Simulation summary

(11-23)-oriented Fe₆Ga surface (R-3m, No. 166); r2SCAN; surface energy 2.39 J/m²
(311)-oriented AgScBr₄ surface (Cmmm, No. 65); r2SCAN (remark: perhaps lowered by a distortion); surface energy 0.13 J/m²
NiCoO2 (C2/m), (10-1) surface; r2SCAN; surface energy 1.24 J/m²
BiBeO(PO4) (P21/c), (10-2) surface; r2SCAN; surface energy 0.40 J/m²